Relaxed structures from a DFT study of Mo(CO)6 adsorbed on Mo/Si-terminated tetragonal MoSi2(110)

They can include metastable forms and reference structures, such as a clean host or a free molecule. Learned potentials proposed many of the starting structures, and made any amorphous part.

A slab (C6Mo37O6Si72), relaxed in rev-vdW-DF2 with the first 54 atoms held:
121
Lattice="13.6297 0 0 -6.8034 11.8102 0 0 0 27.5" pbc="T T F"
Si 3.422 0.648 6
Si 7.966 0.648 6
Si 12.509 0.648 6
Mo 1.138 1.968 6
Mo 5.681 1.968 6
Mo 10.224 1.968 6
Si -1.147 3.289 6
Si 3.396 3.289 6
Si 7.94 3.289 6
Si 1.154 4.585 6
Si 5.698 4.585 6
Si 10.241 4.585 6
Mo -1.13 5.905 6
Mo 3.413 5.905 6
Mo 7.956 5.905 6
Si -3.415 7.226 6
Si 1.129 7.226 6
Si 5.672 7.226 6
Si -1.113 8.521 6
Si 3.43 8.521 6
Si 7.973 8.521 6
Mo -3.398 9.842 6
Mo 1.145 9.842 6
Mo 5.689 9.842 6
Si -5.683 11.162 6
Si -1.139 11.162 6
Si 3.404 11.162 6
Mo 0 0 8.273
Mo 4.543 0 8.273
Mo 9.086 0 8.273
Si 2.259 1.321 8.273
Si 6.802 1.321 8.273
Si 11.345 1.321 8.273
Si 0.017 2.616 8.273
Si 4.56 2.616 8.273
Si 9.103 2.616 8.273
Mo -2.268 3.937 8.273
Mo 2.275 3.937 8.273
Mo 6.819 3.937 8.273
Si -0.009 5.257 8.273
Si 4.534 5.257 8.273
Si 9.077 5.257 8.273
Si -2.251 6.553 8.273
Si 2.292 6.553 8.273
Si 6.835 6.553 8.273
Mo -4.536 7.873 8.273
Mo 0.008 7.873 8.273
Mo 4.551 7.873 8.273
Si -2.277 9.194 8.273
Si 2.266 9.194 8.273
Si 6.809 9.194 8.273
Si -4.519 10.49 8.273
Si 0.024 10.49 8.273
Si 4.568 10.49 8.273
Mo 1.137 1.969 10.517
Mo 5.675 1.96 10.529
Mo 10.218 1.958 10.527
Mo -1.124 5.916 10.527
Mo 3.414 5.906 10.518
Mo 7.957 5.905 10.513
Mo 1.147 9.841 10.531
Mo 5.688 9.841 10.518
Mo -3.393 9.851 10.529
Si 12.51 0.648 10.568
Si 3.414 0.653 10.575
Si 7.967 0.651 10.569
Si -1.148 3.289 10.566
Si 3.395 3.29 10.571
Si 7.94 3.292 10.566
Si 1.155 4.584 10.569
Si 5.698 4.587 10.569
Si 10.243 4.584 10.565
Si -3.417 7.224 10.566
Si 1.132 7.221 10.572
Si 5.674 7.224 10.568
Si -1.115 8.519 10.57
Si 3.436 8.518 10.563
Si 7.972 8.52 10.569
Si -5.684 11.163 10.571
Si -1.147 11.167 10.565
Si 3.41 11.162 10.572
Mo -0.002 0.001 12.719
Mo -2.269 3.937 12.711
Mo 2.273 3.938 12.719
Mo 6.821 3.94 12.714
Mo 4.553 7.872 12.717
Mo 9.093 7.87 12.714
Mo 4.541 0.002 12.754
Si 2.226 1.339 12.829
Si 11.343 1.348 12.819
Si 6.789 1.361 12.808
Si 0.038 2.604 12.832
Si 4.582 2.627 12.828
Si 9.131 2.626 12.821
Si -0.034 5.246 12.82
Si 4.515 5.27 12.833
Si 9.056 5.27 12.826
Si -2.245 6.524 12.822
Si 2.322 6.534 12.828
Si 6.857 6.541 12.823
Mo 0.013 7.877 12.754
Si -2.318 9.185 12.808
Si 2.272 9.191 12.791
Si 6.789 9.204 12.833
Si -4.517 10.466 12.828
Si 0.039 10.482 12.758
Si 4.599 10.473 12.828
Mo 2.283 11.804 12.754
O -2.054 11.691 15.123
O -0.004 7.989 15.173
O 2.187 11.768 15.168
C -1.344 11.284 15.949
C 1.456 11.309 15.947
C 0.031 8.849 15.955
Mo 0.066 10.476 17.181
C 1.575 9.613 18.314
C 6.885 0.379 18.356
C -1.401 9.625 18.381
O 2.424 9.129 18.916
O 6.893 1.336 18.989
O -2.22 9.153 19.032

A slab (C6Mo37O6Si72), relaxed in rev-vdW-DF2 with the first 54 atoms held:
121
Lattice="13.6297 0 0 -6.8034 11.8102 0 0 0 27.5" pbc="T T F"
Si 3.422 0.648 6
Si 7.966 0.648 6
Si 12.509 0.648 6
Mo 1.138 1.968 6
Mo 5.681 1.968 6
Mo 10.224 1.968 6
Si -1.147 3.289 6
Si 3.396 3.289 6
Si 7.94 3.289 6
Si 1.154 4.585 6
Si 5.698 4.585 6
Si 10.241 4.585 6
Mo -1.13 5.905 6
Mo 3.413 5.905 6
Mo 7.956 5.905 6
Si -3.415 7.226 6
Si 1.129 7.226 6
Si 5.672 7.226 6
Si -1.113 8.521 6
Si 3.43 8.521 6
Si 7.973 8.521 6
Mo -3.398 9.842 6
Mo 1.145 9.842 6
Mo 5.689 9.842 6
Si -5.683 11.162 6
Si -1.139 11.162 6
Si 3.404 11.162 6
Mo 0 0 8.273
Mo 4.543 0 8.273
Mo 9.086 0 8.273
Si 2.259 1.321 8.273
Si 6.802 1.321 8.273
Si 11.345 1.321 8.273
Si 0.017 2.616 8.273
Si 4.56 2.616 8.273
Si 9.103 2.616 8.273
Mo -2.268 3.937 8.273
Mo 2.275 3.937 8.273
Mo 6.819 3.937 8.273
Si -0.009 5.257 8.273
Si 4.534 5.257 8.273
Si 9.077 5.257 8.273
Si -2.251 6.553 8.273
Si 2.292 6.553 8.273
Si 6.835 6.553 8.273
Mo -4.536 7.873 8.273
Mo 0.008 7.873 8.273
Mo 4.551 7.873 8.273
Si -2.277 9.194 8.273
Si 2.266 9.194 8.273
Si 6.809 9.194 8.273
Si -4.519 10.49 8.273
Si 0.024 10.49 8.273
Si 4.568 10.49 8.273
Mo 1.139 1.968 10.518
Mo 5.686 1.978 10.529
Mo 10.231 1.978 10.529
Mo -1.135 5.896 10.529
Mo 3.413 5.906 10.518
Mo 7.95 5.897 10.528
Mo -3.399 9.841 10.515
Mo 1.145 9.842 10.514
Mo 5.689 9.842 10.518
Si 3.422 0.647 10.568
Si 7.966 0.645 10.566
Si 12.51 0.647 10.571
Si -1.14 3.286 10.573
Si 3.395 3.29 10.569
Si 7.938 3.288 10.571
Si 1.156 4.584 10.57
Si 5.691 4.585 10.573
Si 10.245 4.583 10.57
Si -3.415 7.229 10.566
Si 1.129 7.226 10.568
Si 5.669 7.228 10.568
Si -1.112 8.523 10.566
Si 3.429 8.523 10.568
Si 7.973 8.524 10.568
Si -5.682 11.162 10.568
Si -1.14 11.162 10.566
Si 3.404 11.16 10.569
Mo 2.276 3.937 12.719
Mo -4.537 7.874 12.719
Mo 0.007 7.875 12.714
Mo 4.551 7.877 12.717
Mo -6.802 11.808 12.717
Mo -2.26 11.808 12.713
Mo 2.282 11.808 12.715
Si 2.238 1.331 12.832
Si 6.775 1.307 12.821
Si 11.324 1.31 12.827
Si 0.048 2.598 12.828
Si 4.559 2.589 12.821
Si 9.116 2.578 12.801
Mo -2.265 3.939 12.758
Mo 6.815 3.934 12.759
Si -0.011 5.283 12.825
Si 4.504 5.276 12.827
Si 9.062 5.292 12.782
Si 2.313 6.543 12.832
Si -2.221 6.567 12.817
Si 6.85 6.564 12.814
Si -2.296 9.21 12.823
Si 2.246 9.205 12.822
Si 6.787 9.209 12.83
Si -4.499 10.482 12.82
Si 0.045 10.476 12.825
Si 4.588 10.478 12.831
O 6.962 3.95 15.106
O 11.155 4.04 15.084
C 7.671 4.236 15.984
C 10.45 4.294 15.975
O 8.995 7.762 16.147
C 9.015 6.701 16.588
Mo 9.052 4.793 17.368
C 9.094 2.881 18.153
O 9.118 1.817 18.583
C 7.554 5.333 18.695
C -3.102 5.392 18.697
O 6.712 5.639 19.414
O -2.276 5.729 19.42

A slab (C6Mo37O6Si72), relaxed in rev-vdW-DF2 with the first 54 atoms held:
121
Lattice="13.6297 0 0 -6.8034 11.8102 0 0 0 27.5" pbc="T T F"
Si 3.422 0.648 6
Si 7.966 0.648 6
Si 12.509 0.648 6
Mo 1.138 1.968 6
Mo 5.681 1.968 6
Mo 10.224 1.968 6
Si -1.147 3.289 6
Si 3.396 3.289 6
Si 7.94 3.289 6
Si 1.154 4.585 6
Si 5.698 4.585 6
Si 10.241 4.585 6
Mo -1.13 5.905 6
Mo 3.413 5.905 6
Mo 7.956 5.905 6
Si -3.415 7.226 6
Si 1.129 7.226 6
Si 5.672 7.226 6
Si -1.113 8.521 6
Si 3.43 8.521 6
Si 7.973 8.521 6
Mo -3.398 9.842 6
Mo 1.145 9.842 6
Mo 5.689 9.842 6
Si -5.683 11.162 6
Si -1.139 11.162 6
Si 3.404 11.162 6
Mo 0 0 8.273
Mo 4.543 0 8.273
Mo 9.086 0 8.273
Si 2.259 1.321 8.273
Si 6.802 1.321 8.273
Si 11.345 1.321 8.273
Si 0.017 2.616 8.273
Si 4.56 2.616 8.273
Si 9.103 2.616 8.273
Mo -2.268 3.937 8.273
Mo 2.275 3.937 8.273
Mo 6.819 3.937 8.273
Si -0.009 5.257 8.273
Si 4.534 5.257 8.273
Si 9.077 5.257 8.273
Si -2.251 6.553 8.273
Si 2.292 6.553 8.273
Si 6.835 6.553 8.273
Mo -4.536 7.873 8.273
Mo 0.008 7.873 8.273
Mo 4.551 7.873 8.273
Si -2.277 9.194 8.273
Si 2.266 9.194 8.273
Si 6.809 9.194 8.273
Si -4.519 10.49 8.273
Si 0.024 10.49 8.273
Si 4.568 10.49 8.273
Mo 1.137 1.969 10.518
Mo 5.675 1.959 10.529
Mo 10.224 1.968 10.515
Mo -1.124 5.914 10.529
Mo 3.414 5.905 10.518
Mo 7.956 5.905 10.514
Mo 1.141 9.831 10.528
Mo 5.688 9.842 10.518
Mo -3.393 9.852 10.528
Si 7.969 0.649 10.566
Si 12.508 0.648 10.568
Si 3.417 0.653 10.573
Si -1.147 3.288 10.568
Si 3.395 3.289 10.57
Si 7.94 3.291 10.567
Si 1.156 4.584 10.569
Si 5.698 4.585 10.568
Si 10.241 4.583 10.566
Si -3.418 7.224 10.566
Si 1.133 7.22 10.573
Si 5.673 7.226 10.568
Si -1.113 8.519 10.571
Si 3.433 8.52 10.569
Si 7.971 8.52 10.568
Si -5.685 11.163 10.57
Si -1.142 11.165 10.571
Si 3.406 11.164 10.568
Mo 9.088 0 12.717
Mo 13.627 0 12.717
Mo 2.276 3.937 12.719
Mo 6.82 3.937 12.714
Mo 11.36 3.936 12.714
Mo 4.554 7.875 12.717
Mo 9.092 7.871 12.715
Mo 4.543 0.004 12.758
Si 2.228 1.338 12.827
Si 11.327 1.333 12.821
Si 6.799 1.352 12.819
Si 0.036 2.603 12.832
Si 4.583 2.628 12.825
Si 9.126 2.606 12.824
Si -0.032 5.243 12.821
Si 4.515 5.271 12.832
Si 9.055 5.268 12.825
Si -2.25 6.523 12.82
Si 2.323 6.537 12.827
Si 6.854 6.541 12.822
Mo 0.006 7.868 12.759
Si -2.317 9.185 12.799
Si 2.267 9.214 12.818
Si 6.788 9.206 12.831
Si -4.518 10.466 12.826
Si 0.064 10.495 12.787
Si 4.591 10.478 12.831
O -0.074 8.008 15.091
O -2.086 11.677 15.077
C -0.232 8.729 15.991
C -1.567 11.165 15.985
O 2.148 11.618 16.423
C 1.19 11.093 16.782
Mo -0.532 10.15 17.414
C -2.26 9.206 18.042
O -3.222 8.68 18.383
C 0.589 9.069 18.781
C -0.837 11.679 18.781
O 5.801 0.728 19.524
O 1.225 8.464 19.522

A slab (C6Mo37O6Si72), relaxed in rev-vdW-DF2 with the first 54 atoms held:
121
Lattice="13.6297 0 0 -6.8034 11.8102 0 0 0 27.5" pbc="T T F"
Si 3.422 0.648 6
Si 7.966 0.648 6
Si 12.509 0.648 6
Mo 1.138 1.968 6
Mo 5.681 1.968 6
Mo 10.224 1.968 6
Si -1.147 3.289 6
Si 3.396 3.289 6
Si 7.94 3.289 6
Si 1.154 4.585 6
Si 5.698 4.585 6
Si 10.241 4.585 6
Mo -1.13 5.905 6
Mo 3.413 5.905 6
Mo 7.956 5.905 6
Si -3.415 7.226 6
Si 1.129 7.226 6
Si 5.672 7.226 6
Si -1.113 8.521 6
Si 3.43 8.521 6
Si 7.973 8.521 6
Mo -3.398 9.842 6
Mo 1.145 9.842 6
Mo 5.689 9.842 6
Si -5.683 11.162 6
Si -1.139 11.162 6
Si 3.404 11.162 6
Mo 0 0 8.273
Mo 4.543 0 8.273
Mo 9.086 0 8.273
Si 2.259 1.321 8.273
Si 6.802 1.321 8.273
Si 11.345 1.321 8.273
Si 0.017 2.616 8.273
Si 4.56 2.616 8.273
Si 9.103 2.616 8.273
Mo -2.268 3.937 8.273
Mo 2.275 3.937 8.273
Mo 6.819 3.937 8.273
Si -0.009 5.257 8.273
Si 4.534 5.257 8.273
Si 9.077 5.257 8.273
Si -2.251 6.553 8.273
Si 2.292 6.553 8.273
Si 6.835 6.553 8.273
Mo -4.536 7.873 8.273
Mo 0.008 7.873 8.273
Mo 4.551 7.873 8.273
Si -2.277 9.194 8.273
Si 2.266 9.194 8.273
Si 6.809 9.194 8.273
Si -4.519 10.49 8.273
Si 0.024 10.49 8.273
Si 4.568 10.49 8.273
Mo 1.139 1.968 10.515
Mo 5.67 1.951 10.538
Mo 10.215 1.955 10.528
Mo -1.123 5.92 10.528
Mo 3.412 5.905 10.52
Mo 7.957 5.905 10.509
Mo 1.149 9.84 10.533
Mo 5.689 9.843 10.52
Mo -3.388 9.86 10.538
Si 3.42 0.649 10.56
Si 7.962 0.648 10.572
Si 12.507 0.647 10.566
Si -1.15 3.291 10.562
Si 3.393 3.291 10.567
Si 7.941 3.29 10.569
Si 1.154 4.587 10.566
Si 5.7 4.585 10.564
Si 10.243 4.584 10.563
Si -3.415 7.224 10.569
Si 1.13 7.228 10.576
Si 5.676 7.223 10.563
Si -1.115 8.525 10.572
Si 3.438 8.517 10.563
Si 7.974 8.519 10.564
Si -5.686 11.165 10.567
Si -1.136 11.161 10.553
Si 3.403 11.16 10.576
Mo 0.001 0.008 12.717
Mo -2.267 3.937 12.709
Mo 2.269 3.932 12.716
Mo 6.821 3.945 12.713
Mo 4.564 7.865 12.716
Mo 9.088 7.867 12.713
Si 2.231 1.336 12.806
Si 11.336 1.349 12.813
Si 6.789 1.37 12.831
Si 0.032 2.607 12.816
Si 9.143 2.635 12.832
Si 4.578 2.653 12.816
Si -0.037 5.251 12.812
Si 4.52 5.274 12.826
Si 9.05 5.273 12.828
Si -2.248 6.509 12.832
Si 2.328 6.519 12.826
Si 6.864 6.537 12.816
Mo 0.018 7.899 12.781
Si -2.325 9.181 12.831
Si 2.294 9.179 12.789
Si 6.788 9.197 12.826
Si -4.542 10.455 12.816
Si 0.017 10.495 12.814
Si 4.614 10.476 12.826
Mo -2.253 11.806 12.812
Mo 2.266 11.79 12.778
O 4.127 0.244 15.025
C -1.63 11.448 15.026
O 9.397 0.085 15.069
O 0.101 7.558 15.063
C 0.009 8.745 15.175
C 1.524 11.376 15.198
Mo -0.098 10.555 16.182
C 6.639 0.444 17.325
C -1.615 9.752 17.304
C 1.239 9.768 17.5
O -2.457 9.304 17.949
O 6.605 1.388 17.984
O 1.976 9.334 18.273
